{"formula": "4H-carborundum", "sg": "P6₃mc", "case": "aluminum incorporated on the silicon sublattice (site 1 of 2), 1 out of 16", "xc": "GFN1-xTB (tight binding)", "calculated largest spacing between adjacent energy levels near the Fermi level [eV]": 2.268, "calculated E_LUMO − E_HOMO [eV]": 0.000, "observed": "undoped SiC (4H, P63mc): band gap 3.26 eV (indirect)"}
{"formula": "half-Heusler MgCuSn", "case": "lithium incorporated on the magnesium sublattice, 1 out of 8", "xc": "LAK", "remark": "doubtful: it includes the strain energy of another functional's geometry", "ΔE_sub [eV]": 0.14}
{"formula": "TiSnS4", "sg": "Imma", "case": "(110) surface, 10.0 Å film", "xc": "DFT-PBEsol", "mean nearest-neighbour distance [Å]": 2.374, "separation of the film's two opposite outermost atomic planes [Å]": 8.294, "shortest interatomic distance [Å]": 2.274}
{"formula": "Al₂TaNbN₄O₂", "sg": "P1", "case": "neutral nitrogen-site vacancy (site 4 of 4), 30-atom supercell", "xc": "HSE06+D3(BJ)", "calculated E_LUMO − E_HOMO [eV]": 1.518, "total magnetization of the cell [Bohr magnetons]": 1, "largest local magnetic moment (spin contribution) [Bohr magnetons]": 0.234}
{"formula": "Sn3GeO8", "sg": "Immm", "case": "Bi substituting for Sn (site 2 of 2), 1 in 6", "xc": "PBE+D3(BJ)", "remark": "doubtful", "total magnetization of the cell [Bohr magnetons]": 0.219, "largest local magnetic moment (spin contribution) [Bohr magnetons]": 0.030}
{"formula": "TiGeO₄", "sg": "I4₁/a", "xc": "MS2", "calculated Eg [eV]": 3.11}
{"formula": "Zr₂PtCu(110) surface", "sg": "P4/mmm", "case": "film thickness 4.7 Å", "xc": "DFT-PBEsol", "surface energy per unit area [J m⁻²]": 1.76}
{"formula": "NiAg3", "sg": "P4/mmm", "case": "(110) surface, 6.0 Å film", "xc": "DFT-PBE", "electron work function [eV]": 4.52}